NpBrCl2 (Cc, #9)
functional: r2SCAN+U
absolute value of the spin moment μS at the Np site (SOC included): 3.58 Bohr magnetons
net spin moment with SOC: 3.88 μB per formula unit

TlMgPuBr6 (P-31c, #163)
functional: r2SCAN+U
absolute value of the spin moment μS at the Pu site (SOC included): 4.65 Bohr magnetons
net spin moment with SOC: 4.86 μB per formula unit

Tl2AgUSe4 (P2/m)
functional: r2SCAN+rVV10
absolute value of the spin moment μS at the U site (SOC included): 1.30 Bohr magnetons

Mn2TaSi (Fm-3m)
functional: r²SCAN
absolute value of the spin moment μS at the Mn site (SOC included): 0.64 Bohr magnetons
absolute value of the spin moment μS at the Ta site (SOC included): 0.17 Bohr magnetons
net spin moment with SOC: 1.00 μB per formula unit

PuCu2Si2 (I4/mmm)
functional: r²SCAN
absolute value of the spin moment μS at the Pu site (SOC included): 4.63 Bohr magnetons

ScHfCu2 (P4/mmm, #123)
functional: r²SCAN
absolute value of the spin moment μS at the Hf site (SOC included): 0.15 Bohr magnetons
net spin moment with SOC: 0.34 μB per formula unit

CrIrAl5 (P4/mmm, #123)
functional: r²SCAN
absolute value of the spin moment μS at the Cr site (SOC included): 3.26 Bohr magnetons
net spin moment with SOC: 3.27 μB per formula unit

CsZnNpTe3 (Cmcm, #63)
functional: r2SCAN+rVV10
absolute value of the spin moment μS at the Np site (SOC included): 3.69 Bohr magnetons
net spin moment with SOC: 3.88 μB per formula unit